[ωB97M-V/SMD//B3LYP-D4] hydrolysis of the Si-O bond of a SiH(CH3)2-OSiH3 model cluster (silylated oxide or low-k film) under acidic attack by H3O⁺ in aqueous solution, 3 additional explicit water molecules, 1 M etchant, associative mechanism (remark: this method missed its lab check; probably too high, as the hydronium must stay beside the bond): electronic energy of the reactant complex relative to the separated reactants = -25.3 kJ/mol, electronic energy of the first transition state relative to the separated reactants (Si-O forms and 2 H transfers) = 21.5 kJ/mol, electronic energy of the intermediate relative to the separated reactants (adduct) = 14.8 kJ/mol, electronic energy of the second transition state relative to the separated reactants (Si-O breaks) = 17.3 kJ/mol, electronic energy of the product complex relative to the separated reactants = -14.0 kJ/mol
[ωB97M-V/SMD//B3LYP-D4] silicon–oxygen bond rupture by F⁻ in water for the SiF3–OHf(OH)3 cluster representing hafnium silicate, 3 additional explicit water molecules, 1 M etchant, associative mechanism (remark: this method missed its lab check; includes the metal's uptake of water; the metal may hold too few waters; forms with a further bridge, which can be much lower, were left out): electronic energy of the reactant complex relative to the separated reactants = -125.1 kJ/mol, electronic energy of the first transition state relative to the separated reactants (Si-F forms) = -124.1 kJ/mol, electronic energy of the first intermediate relative to the separated reactants (adduct) = -154.9 kJ/mol, electronic energy of the second transition state relative to the separated reactants (2 H transfers) = -96.1 kJ/mol, electronic energy of the second intermediate relative to the separated reactants (adduct) = -129.6 kJ/mol, electronic energy of the third transition state relative to the separated reactants (Si-O forms and H transfer) = -113.0 kJ/mol
[ωB97M-V/SMD//B3LYP-D4] splitting of the Hf–N bond of HfF3-NH2 (a molecular model of the oxidised surface of hafnium nitride) on reaction with H3PO4 in water, 3 additional explicit H₂O, etchant at 1 mol L⁻¹, path starting with binding of the new group at the metal center (remark: this method missed its lab check; includes the metal's uptake of water; the metal may hold too few waters): electronic energy of the reactant complex relative to the separated reactants = -250.4 kJ/mol, electronic energy of the first transition state relative to the separated reactants (Hf-O forms) = -232.1 kJ/mol, electronic energy of the intermediate relative to the separated reactants (with the bond whole and a new group other than water on the metal) = -265.6 kJ/mol, electronic energy of the second transition state relative to the separated reactants (Hf-N breaks) = -224.3 kJ/mol, electronic energy of the product complex relative to the separated reactants = -290.6 kJ/mol
[ωB97M-V/SMD//B3LYP-D4] the aqueous cleavage of the Si-Si bond of SiH(SiH3)2-SiH3 (a cluster model of silicon) by OH⁻, no further explicit waters, etchant at 1 mol/L, associative path (remark: this method missed its lab check; with so few waters the separated reactants lie too high, so the etchant seems too reactive): electronic energy of the reactant complex relative to the separated reactants = -7.8 kJ/mol, electronic energy of the first transition state relative to the separated reactants (Si-O forms) = -4.9 kJ/mol, electronic energy of the first intermediate relative to the separated reactants (adduct) = -55.2 kJ/mol, electronic energy of the second transition state relative to the separated reactants (Si-Si breaks) = -28.3 kJ/mol, electronic energy of the second intermediate relative to the separated reactants (with the bond broken and a new group on the center) = -41.4 kJ/mol, electronic energy of the third transition state relative to the separated reactants (H transfer) = -23.8 kJ/mol